Compound, Space group, Method, Result
Cu₂IrMg₃, "P3̄m1, #164", r2SCAN, modulus of rigidity 44.9 GPa; E 117 GPa; transverse contraction ratio 0.30; density 7.26 g cm⁻³; B 99.1 GPa; universal anisotropic index 3.0
MgNiP, "Pnma, #62", r2SCAN, bulk modulus 128 GPa